According to r²SCAN with half a core hole, an O atom (neighbours Ga at 1.90 Å (which has 4 O), Ga at 1.90 Å (4 O), Zn at 2.09 Å (4 O), Zn at 2.20 Å (5 O); 2.72 Å from the defect) at an O vacancy (charge +2; the missing O was bonded to 1 Ga and 3 Zn; nearest metals Zn at 2.1 Å, Zn at 2.6 Å, Zn at 2.7 Å, Ga at 2.9 Å and In at 3.5 Å) in InGaZnO4 with an amorphous structure (spectrum broadened by 1 eV, photon energies calibrated using the experimental ZnO peak) (remark: such values missed their lab check; a learned potential made the glass) has an E_onset (O K-edge, σ = 0.25 Mb) of 531.54 eV, an O K-edge XAS centroid (528–548 eV) of 539.23 eV, a photon energy of the 1st of 3 absorption maxima at the oxygen K edge of 535.2 eV, a hν at the 2nd of 3 O K-edge absorption maxima of 538.3 eV and an O K-edge photoabsorption peak location (no. 3 of 3) of 543.3 eV.